Computed values

Compound; Space group; Method; Result
Ce₃SnO₈; Pm3̄m; optPBE-vdW; "hole effective mass (harmonic mean over directions) 2.385 m_0; highest zone-center phonon frequency of the computed cell 567.9 1/cm"
Bi₄Se₄I₃Br; Cm; rVV10; "hole effective mass (harmonic mean over directions) 0.846 m_0; GH 9.36 GPa; VRH-averaged elastic modulus E 24.45 GPa; highest zone-center phonon frequency of the computed cell 165.0 1/cm; mixing enthalpy with respect to P21/m BiSeI and P21/m BiSeBr 2.028 meV atom⁻¹; νH 0.306"